We ran PBEsol on HSE06 geometries on substitutional W on the Ga site (W_Ga) in monoclinic Ga2O3 (charge +2, spin 1/2, on the Ga site with 6 O at a mean 2.00 Å, about Cs symmetry, nucleus: W with 6 O at 1.91 to 2.07 Å, part of the defect and with the most spin) (remark: transition-metal guests' couplings missed their lab check; the orbital term is left out, and may be large; the isotropic part lacks core polarization) and found that its anisotropic ¹⁸³W hyperfine coupling constant b (A∥ = a + 2b) is -33.9 MHz.

We ran PBEsol on HSE06 geometries on a vacancy–W defect pair (V_Ga–W_In) in ZnGaInO4 (P2/m, No. 10) (Ga and Zn ordered in rows, charge +1, spin 1/2, on the In site with 6 O at a mean 2.19 Å, about C1 symmetry, nucleus: W with 7 O at 1.79 to 2.41 Å, part of the defect, 4.52 Å from the atom with the most spin) (remark: transition-metal guests' couplings missed their lab check; not fully relaxed; the isotropic part lacks core polarization) and found that its anisotropic ¹⁸³W hyperfine coupling constant b (A∥ = a + 2b) is -0.03 MHz.